Computed values

Compound, System, Theory, Remark, Bond length Cl-W [Å], Shortest bond length Cl-Rh (to the surface) [Å], Longest bond length Cl-Rh (to the surface) [Å], Height above the adsorbate-free surface's top heavy atom [Å]
pristine Rh(111), "Cl atom (in Cl3W; bonded to W, and to 2 Rh of the surface) of the adsorbed product of the step WCl4* → WCl3* + Cl* (earlier: WCl5 dissociates at its bond to Cl), coverage 1.01 per nm²", r2SCAN+rVV10, the product may have lower forms, 2.52, 2.46, 2.51, 2.2